[DFT-r2SCAN] Hf [P6_3/mmc, hexagonal], migration of the palladium interstitial: magnetic moment of the palladium atom in the minimum-energy configuration = 0 Bohr magnetons, defect-induced volume change upon relaxation, lowest-energy state = 22.0 Å3, shortest Pd-Hf distance in the lowest-energy state = 2.42 Å